Task: estimate the PBEsol on r2SCAN geometries result for an extra Li atom in amorphous W50Si20N30 (relaxed from the largest voids, mean over sites) (remark: not checked against measurements; a learned potential made the glass).
Answer: formation energy in the Li-rich limit (bulk Li reference) -0.61 eV